DFT results

Task: estimate the HSE06 on r²SCAN geometries result for an H atom (of a hydroxyl; nearest O at 0.983 and 1.80 Å; its O has Ga at 2.02 Å (which has 5 O), In at 2.28 Å (6 O), In at 2.33 Å (5 O)) at interstitial H (charge +1; as a hydroxyl; nearest metals In at 2.5 Å, In at 2.7 Å, In at 2.7 Å, Ga at 2.7 Å and Ga at 2.8 Å) in amorphous InGaZnO4 (a-InGaZnO4) (remark: such values missed their lab check, which had only other elements; a learned potential made the glass).
Answer: nuclear quadrupole coupling constant C_Q of ²H 0.241 MHz and η (EFG) 0.07